crystal & symmetry & system & theory & remark & result \\
\hline
trigonal CsPO2 & P3_121 & - & PBEsol & - & orientationally averaged effective hole mass (harmonic average) 1.194 m_e; Hill shear modulus 8.85 GPa; aggregate Young's modulus Y (VRH) 22.01 GPa; elastic constant C11 27.11 GPa; elastic constant C12 9.87 GPa \\
trigonal InScS2 & P-3m1 & - & HSE06 & doubtful & computed minimum direct band gap 2.024 eV \\
tetragonal InIr4Sr2Ge3 & P-4m2 & - & HSE06 & - & enthalpy of formation -0.6 eV per atom \\
orthorhombic InWO4 & Cmmm & uniaxial [010] strain of +2%, laterally clamped & r2SCAN & doubtful & strain energy E_s 4.498 meV atom⁻¹ \\
tetragonal Zn2Co9Fe & P4/mmm & - & PET-OMat-S (machine-learned potential) & - & cell volume per atom 11 Å³/atom \\
KYS2 & R-3m & on the lattice of KLaS2 & HSE06 & - & computed minimum direct band gap 4.023 eV; orientationally averaged effective hole mass (harmonic average) 1.821 m_e \\
rhombohedral Y3C2 & R-3m & - & r2SCAN & - & ρ 4.496 g cm⁻³; ⟨d_NN⟩ 2.434 Å; cell length a 3.631 Å; c-axis length 28.22 Å; average C-site bond length (6 nearest neighbors) 2.510 Å \\
monoclinic Ag3NaFr4S4 & C2/m & P = 2 GPa & r2SCAN & - & cell length a 15.41 Å; b lattice parameter 6.941 Å; c-axis length 8.544 Å; ρ 5.852 g cm⁻³; ⟨d_NN⟩ 2.751 Å; shortest bond length from Fr to its first coordination sphere 3.480 Å \\